First-principles data

LaLuB2O6 (P2_1/m)
functional: r²SCAN
V/N: 11.7 Å³ per atom

Y3Al3Mo2O12 (Ia-3d)
functional: r²SCAN+U
V/N: 11.8 Å³ per atom

CaLa2S4 (calcium lanthanum sulfide) (I-42d), (211) facet
functional: r²SCAN
specific surface energy: 0.73 J m⁻²

Ti2CBi (R-3m)
functional: r²SCAN
formation energy per atom: -0.59 eV atom⁻¹

Sn3Ru8Ti5(100) (Pm-3m)
functional: r²SCAN+rVV10
WF: 4.03 eV

Nd2CuGa3 (Imm2), (110) surface
functional: GGA-PBEsol
specific surface energy: 1.20 J m⁻²

InHg2Sr (Cmcm)
functional: r²SCAN+rVV10
incompressibility: 48 GPa

Cs2WO(O2)F4 (Cc)
functional: derived from HSE06, and from the study of self-trapping (r²SCAN+rVV10, with the carrier's self-interaction removed), with any spin-orbit correction
calculated conduction band minimum relative to the small hole polaron level, with any spin-orbit correction to E_g: 2.07 eV

GaCoMn2 (Imm2)
functional: r²SCAN
D_calc: 7.54 g/cc
energy relative to competing phases: 40 meV/atom
cohesive energy: 3.73 eV atom⁻¹
density of states at the Fermi level: 0.28 per eV per atom

PdLa5Te4 (I4/m)
functional: r²SCAN
modulus of rigidity: 19 GPa
E-modulus: 51 GPa

Be7AuSi (P-3m1)
functional: r²SCAN
D_calc: 5.47 g/cc
energy relative to competing phases: 176 meV/atom
cohesive energy: 3.74 eV atom⁻¹
density of states at the Fermi level: 0.20 per eV per atom

RhLuO3 perovskite(100)
functional: r²SCAN
specific surface energy: 1.87 J m⁻²